{"compound": "monoclinic Y4GeAs2S", "space_group": "#10", "method": "DFT-r2SCAN", "mean Bader charge on yttrium atoms [e]": 1.80, "mean Bader charge on germanium atoms [e]": -1.97, "mean Bader charge on arsenic atoms [e]": -1.84, "mean Bader charge on sulfur atoms [e]": -1.53}